Simulation summary

Formula	Symmetry	System	Method	Remark	Result
tetragonal ZnRhIrTa	I-4m2	uniaxial [001] strain of +1.5%, laterally clamped	LAK	-	density of states within about 0.2 eV of the Fermi level 0.279 states/eV per atom; mean Fermi velocity 7.374 10⁵ m/s; energy relative to the unstrained cell 3.369 meV/atom; uniaxial stress, positive in tension 4.696 GPa
tetragonal Li₂GeMoN₄	I-4	under biaxial strain of +2% in the (001) plane	HSE06	-	theoretical smallest direct gap 2.873 eV; energy relative to the unstrained cell 3.041 meV/atom; mean in-plane stress, positive in tension 2.027 GPa
rhombohedral Zn₂STe	R3m	under biaxial strain of +3% in the (10-10) plane	Stillinger-Weber (force field)	-	volume 25.1 Å³ per atom
tetragonal TaSbO₅	P4/nmm	-	MACE-MPA-0 (machine-learned potential)	-	bulk modulus 118 GPa
tetragonal VMgGe	P4/nmm	-	optPBE-vdW	-	volume 16.9 Å³ per atom
rhombohedral elemental fluorine	R-3m	-	RS-DDH	-	theoretical smallest direct gap 10.43 eV
tetragonal Al₄CuW	P4/mmm	-	MACE-MPA-0 (machine-learned potential)	-	elastic constant C11 77.79 GPa; elastic constant C12 131.8 GPa; elastic constant C13 87.33 GPa; elastic constant C33 142.4 GPa; elastic constant C44 65.37 GPa
Hf4CoZn	P4/mmm	-	r2SCAN	-	lattice constant a 3.188 Å; lattice constant c 10.89 Å; density 12.58 g/cm³; mean distance to the nearest neighbour 2.817 Å; mean distance from Co to its 8 nearest neighbours 2.740 Å
tetragonal La₂CdN₂	I4/mmm	-	WC	doubtful: it includes the strain energy of another functional's geometry	formation energy -1.19 eV per atom
CdLaZnIn2	I-4m2	-	PET-MAD-S 1.6 (machine-learned potential)	-	shear modulus (Hill average) 20.28 GPa; Young's modulus (Hill average) 55.30 GPa; elastic constant C11 95.26 GPa; elastic constant C12 51.12 GPa; elastic constant C13 51.59 GPa; elastic constant C33 110.1 GPa
CsLi2AsBr6	R-3	-	r2SCAN	without LO-TO splitting	highest zone-center phonon frequency 284 cm⁻¹
tetragonal Al₃RhCo₂	P4/mmm	-	mBEEF	-	density of states within about 0.2 eV of the Fermi level 0.285 states/eV per atom; spin polarisation near the Fermi level 42.19 %; largest spin moment on one atom 0.412 μB
InAl4Sb5	Cm	-	r2SCAN	-	volume 30.5 Å³ per atom
orthorhombic GaZnPt₆	Cmmm	-	LDA (VWN)	doubtful: it includes the strain energy of another functional's geometry	energy of mixing from Pt3Zn and Pt3Ga in the I4/mmm structure -1.864 meV/atom
orthorhombic Sc₃B₄	Immm	-	rSCAN	doubtful: it includes the strain energy of another functional's geometry	formation energy -0.72 eV per atom
rhombohedral AuLiH₂	R-3m	uniaxial [11-20] strain of -3%, laterally clamped	MACE-MPA-0 (machine-learned potential)	-	energy relative to the unstrained cell 1.180 meV/atom; uniaxial stress, positive in tension -1.162 GPa